First-principles data

orthorhombic Sc$_2$ZrAs$_2$Se$_2$ [Pmmm] (-2% biaxial strain in the (001) plane) was studied in PET-OMAD-S (machine-learned potential), where its total energy per atom referenced to zero strain equals 13.42 meV per atom and its ⟨σ$_∥$⟩ (tension positive) equals -5.173 GPa.
rhombohedral InGa$_2$AlSb$_4$ [R3m] was studied in PET-MAD-S 1.6 (machine-learned potential), where its elastic stiffness c44 equals 21.99 GPa, its Poisson's ratio (Voigt–Reuss–Hill average) equals 0.271, its theoretical Vickers hardness (H$_v$, empirical model) equals 3.807 GPa, its aggregate compressional wave velocity V$_P$ equals 3.920 km/s, its polycrystalline transverse sound velocity equals 2.198 km/s and its θ$_D$^el equals 232.9 K.